DFT results

At the PET-OMAD-S (machine-learned potential) level, Co1 Cs2 F1 S2 (P-3m1) (+0.75% uniaxial strain along [0001]) shows an energy relative to the unstrained cell of 0.340 meV/atom and a uniaxial stress, positive in tension of 0.693 GPa.